DFT-HSE06 run on Mn6Ge2P(10-10) surface (P-62m, hexagonal), 16.4 Å film finished: net magnetization = 2.29 μB/atom
DFT-HSE06 run on CoFe7(1 0 0) surface (I4/mmm, tetragonal), 4.0 Å film (remark: doubtful: the run may have ended in a false, metastable or unconverged electronic or spin state) finished: net magnetization = 2.88 μB/atom